Q: What does DFT (r2SCAN) give for barium holmium tantalate [I4/m]?
A: The electron effective mass in the ab plane is 0.84 m_e and the effective mass of electrons along the crystallographic c axis is 0.50 m_e.

Task: estimate the r2SCAN+rVV10 result for InAlAs2 [R3m].
Answer: electron effective mass in the ab plane 0.081 m_e and effective mass of electrons along the crystallographic c axis 0.10 m_e